Calculated properties

When HfVO4 [C2/m] is calculated with r²SCAN+U, the other spins edge below the valence band top is 1.92 eV and the other spins edge above the conduction band bottom is 0.67 eV.